Computed values

crystal	space group	system	functional	remark	energy of formation [eV]
Ga<sub>2</sub>PSb	R3m, No. 160	neutral Sb monovacancy (site 1 of 2), 32-atom simulation cell, with respect to the elemental phases	PET-OMAD-S (machine-learned potential)	-	2.17
rock-salt LiCl	Fm-3m, No. 225	neutral H in an interstitial position, 32-atom supercell, Li-rich conditions	MS2	doubtful: it includes the strain energy of another functional's geometry	2.97
L11 PtCu	R-3m	neutral Cu-on-Pt antisite, 32-atom cell, Cu-rich	PET-OMat-S (machine-learned potential)	-	0.01
Ge3Si3N8	P-6	neutral Ge interstitial, 28-atom cell, from the pure elements	r2SCAN meta-GGA	doubtful: it includes the strain energy of another functional's geometry	5.62
In2GaAs3	Cm	neutral In vacancy (site 3 of 4), 36-atom cell, from the pure elements	DFT (PBE)	-	2.95
TaNb<sub>2</sub>N<sub>3</sub>	P-6m2, No. 187	neutral antisite Nb on the Ta sublattice, 24-atom simulation cell, with respect to the elemental phases	TPSS	doubtful: it includes the strain energy of another functional's geometry	-0.07
Ge2Si5	Cm	neutral Ge vacancy (site 3 of 4), 42-atom cell, Ge-rich	DFT-LDA	doubtful: it includes the strain energy of another functional's geometry	3.85
PdSeS	P21/c	neutral S vacancy, 24-atom cell, from the pure elements	DFT (PBE)	doubtful: it relaxed to a cell whose proportions differ from the given one's by over 8%	2.21